Calculated properties

Calculations on La12GaSi5 (Immm) with r2SCAN yield a ρ × λ (worst axis) of 53.8 ×10⁻¹⁶ Ω m². With r2SCAN, we obtain for MgCu$_{2}$O$_{4}$ (Cmcm) a cell volume per atom of 9 Å³/atom. With r2SCAN+rVV10, we obtain for NaYPuBr6 (P-31c) a total magnetic moment per atom of 0.7 Bohr magnetons per atom. With r2SCAN+rVV10, we obtain for Sr2ZnO2Br2 (I4/mmm) a formation enthalpy of -2.4 eV atom⁻¹. Calculations on Pt$_{8}$NiV$_{2}$ (Immm) with r2SCAN yield a mean combined spin moment of each Ni atom and the polarization it induces of 0.66 Bohr magnetons. With r2SCAN, we obtain for Pd$_{3}$Mg$_{2}$Y (P4/mmm) a formation enthalpy of -0.7 eV atom⁻¹. With r2SCAN, we obtain for Ca3Ag (Pnma) an average Bader volume of Ca of 23.7 Å³ and an average Bader volume of Ag of 66.5 Å³. Calculations on YCu4Al8Si (I4/mmm) with r2SCAN yield an imaginary part of the dielectric constant due to interband transitions at 3 eV of 27 and an imaginary part of the dielectric constant due to interband transitions at 5 eV of 5.8.